{"compound": "reaction C₂H₂* + O* → CHC* + OH* on the Ru(101̄1) surface", "method": "harmonic transition-state theory on rev-vdW-DF2", "remark": "this method missed its lab check on barriers", "log10 of the forward rate constant in s⁻¹ at 200 °C, per site at unit coverages": 0.3, "log10 of the forward rate constant in s⁻¹ at 300 °C, per site at unit coverages": 2.5, "log10 of the forward rate constant in s⁻¹ at 400 °C, per site at unit coverages": 4.1, "log10 of the reverse reaction rate per site in s⁻¹ at unit coverages and 300 °C": 4.9}
{"compound": "the reaction CHNH2* → CHNH* + H* on Mo(110)", "method": "harmonic transition-state theory on r²SCAN+rVV10//rev-vdW-DF2", "remark": "the same calculation in rev-vdW-DF2 missed its lab check on barriers", "log₁₀ of the forward rate constant kf (s⁻¹) at 200 °C": 6.7, "log₁₀ of the forward rate constant kf (s⁻¹) at 300 °C": 7.8, "log₁₀ of the forward rate constant kf (s⁻¹) at 400 °C": 8.6, "log10 of the reverse reaction rate per site in s⁻¹ at unit coverages and 300 °C": -4.5}